Calculations on Mg8RhPd2 [C2/m, no. 12] with r²SCAN yield a perceptual lightness L* of 84, a CIE 1976 a* coordinate of 5, a b* (CIELAB color) of 1 and a CIELAB chroma C* of 5. With r2SCAN+rVV10, we obtain for CuGa2Se3I [Cm, no. 8] a heat of formation of -0.57 eV atom⁻¹.